DFT results

* La3TeS2 in P-3m1: r2SCAN+rVV10 La–S nearest-neighbor distance 2.92 Å, La–Te nearest-neighbor distance 3.23 Å
* Rh3Th in Pm-3m, no. 221: r²SCAN modulus of rigidity (G) 78.5 GPa, elastic modulus (E) 206 GPa, transverse contraction ratio 0.31, volumetric mass density 13 g/cm³, bulk modulus 184 GPa, A^U 0.07
* Al2FePt in P4/mmm, no. 123: r²SCAN mean Fe Bader volume 15.4 Å³, mean Pt Bader volume 26.4 Å³, mean Al Bader volume 6.2 Å³
* BaSnTeO6 in P312: r²SCAN Ba 5p orbital occupancy per atom 5.9, band center ε_5p − E_VBM of occupied Ba states -9.73 eV, Sn 5s orbital occupancy per atom 0.7, band center ε_5s − E_VBM of occupied Sn states -5.83 eV, Sn 5p orbital occupancy per atom 0.9, band center ε_5p − E_VBM of occupied Sn states -3.32 eV
* IrSn in P6/mmm, no. 191: r²SCAN Ir–Sn nearest-neighbor distance 2.71 Å
* ikaite (CaCO3·6H2O): r2SCAN+rVV10 elastic stiffness C46 -0.1 GPa
* C11H23N3OS2 in P-1, no. 2: r2SCAN+rVV10 m_e* 6.10 m₀
* AuScSe3Sr in Pnma, no. 62: r²SCAN Au–Se nearest-neighbor distance 2.60 Å, Sc–Se nearest-neighbor distance 2.72 Å, Sr–Se nearest-neighbor distance 3.10 Å